* tetragonal P42/nmc ZrO2 with Y substituting 12.5% of the cation sites and charge-compensating vacancies on 3.12% of the O sites, on a (111) polar-phase template at -2% epitaxial strain, in its own energetically favored orientation, one Zr28Y4O62 quasirandom configuration: r²SCAN+rVV10 (remark: not checked against measurements) shortest cell edge in the pseudocubic setting 5.120 Å, pseudocubic lattice parameter b_pc, with a_pc ≤ b_pc ≤ c_pc 5.121 Å, longest pseudocubic lattice parameter 5.132 Å
* orthorhombic antipolar Hf0.5Zr0.5O2 (space group No. 61, Pbca) containing germanium on 6.25% of its cation sites, on a (111) polar-phase template at -3% epitaxial strain, in its own energetically favored orientation, one Hf15Zr15Ge2O64 quasirandom configuration: DFT-LDA (remark: not checked against measurements) shortest cell edge in the pseudocubic setting 4.911 Å, pseudocubic lattice parameter b_pc, with a_pc ≤ b_pc ≤ c_pc 4.954 Å, longest pseudocubic lattice parameter 5.130 Å
* antipolar orthorhombic Pbca ZrO2 with an iron cation fraction of 12.5% and a compensating oxygen-vacancy concentration of 3.12% of O sites, σ = 0, single SQS configuration, Zr28Fe4O62: r²SCAN (remark: not checked against measurements) shortest cell edge in the pseudocubic setting 5.033 Å, pseudocubic lattice parameter b_pc, with a_pc ≤ b_pc ≤ c_pc 5.085 Å, longest pseudocubic lattice parameter 5.233 Å
* tetragonal polymorph of HfO2 (P42/nmc) with germanium replacing 18.8% of the host cations, σ = 0, single SQS configuration, Hf26Ge6O64: GGA-PBEsol (remark: not checked against measurements; the tetragonal cell is distorted, and is tetragonal only on average) shortest cell edge in the pseudocubic setting 4.979 Å, pseudocubic lattice parameter b_pc, with a_pc ≤ b_pc ≤ c_pc 5.024 Å, longest pseudocubic lattice parameter 5.243 Å
* monoclinic (P21/c) ZrO2 where Sc occupies 6.25% of the cation sites and F occupies 3.12% of the anion sites, σ = 0, single SQS configuration, Zr30Sc2O62F2: r²SCAN (remark: not checked against measurements) shortest cell edge in the pseudocubic setting 5.158 Å, pseudocubic lattice parameter b_pc, with a_pc ≤ b_pc ≤ c_pc 5.211 Å, longest pseudocubic lattice parameter 5.335 Å
* monoclinic (P21/c) HfO2 with La on 6.25% of the cation sites, compensating vacancies on 1.56% of the O sites and uncompensated vacancies on 1.56% of the O sites, stress-free, one quasi-random Hf30La2O62 cell: r²SCAN (remark: not checked against measurements) shortest cell edge in the pseudocubic setting 5.127 Å, pseudocubic lattice parameter b_pc, with a_pc ≤ b_pc ≤ c_pc 5.216 Å, longest pseudocubic lattice parameter 5.305 Å
* monoclinic (P21/c) ZrO2 with Ba on 6.25% of the cation sites and compensating vacancies on 3.12% of the O sites, clamped to the polar phase's (001) plane at 0% biaxial strain, in its own lowest orientation, one quasi-random Zr30Ba2O62 cell: DFT-LDA (remark: not checked against measurements) shortest cell edge in the pseudocubic setting 5.012 Å, pseudocubic lattice parameter b_pc, with a_pc ≤ b_pc ≤ c_pc 5.248 Å, longest pseudocubic lattice parameter 5.254 Å
* orthorhombic antipolar Hf0.5Zr0.5O2 (space group No. 61, Pbca) containing cerium on 6.25% of its cation sites, on a (111) polar-phase template at 0% epitaxial strain, in its own energetically favored orientation, one Hf15Zr15Ce2O64 quasirandom configuration: GGA-PBEsol (remark: not checked against measurements) shortest cell edge in the pseudocubic setting 5.048 Å, pseudocubic lattice parameter b_pc, with a_pc ≤ b_pc ≤ c_pc 5.082 Å, longest pseudocubic lattice parameter 5.250 Å